Computed values

With optB88-vdW, we obtain for a sheet of Sb2Se3 (two layers, turned 180°, Se over a deeper Se) a VBM depth below vacuum of 5.53 eV.

Calculations on a sheet of indium monotelluride (bilayer, parallel stacking, Te over In) with HSE06 (remark: doubtful) yield a VBM depth below vacuum of 5.37 eV.

Calculations on a sheet of GeBi₂Te₄ with rev-vdW-DF2 (remark: doubtful) yield a VBM depth below vacuum of 4.81 eV.

Calculations on a sheet of WSSe with r2SCAN+rVV10 (remark: doubtful) yield a VBM depth below vacuum of 5.98 eV.

With LDA, we obtain for a sheet of tin disulfide (double layer, interlayer rotation 180°, S at the Sn top site) a VBM depth below vacuum of 6.85 eV.

With optB88-vdW, we obtain for a sheet of WSeTe (double layer, interlayer rotation 180°, Te at the Se top site) (remark: doubtful) a VBM depth below vacuum of 5.56 eV.

With r2SCAN, we obtain for a sheet of InS (two layers, turned 180°, S over S) a VBM depth below vacuum of 6.47 eV.

Calculations on a sheet of ordered In₀.₅Ga₀.₅Se (double layer, interlayer rotation 180°, Se at the In top site) with PBE+D3(BJ) (remark: doubtful) yield a VBM depth below vacuum of 5.77 eV.

With LDA, we obtain for a sheet of InGaS2 (two layers, turned 180°, S over Ga) (remark: doubtful) a VBM depth below vacuum of 5.79 eV.

With LDA, we obtain for a sheet of Bi₂SeTe₂ (bilayer, parallel stacking, Te over Se) (remark: doubtful) a VBM depth below vacuum of 5.84 eV.

Calculations on a sheet of bismuth telluride (parallel-stacked bilayer with Te directly above non-interfacial Te) with r2SCAN+D3(BJ) yield a VBM depth below vacuum of 5.08 eV.

Calculations on a sheet of BiSbSe2Te with HSEsol (remark: doubtful) yield a VBM depth below vacuum of 6.00 eV.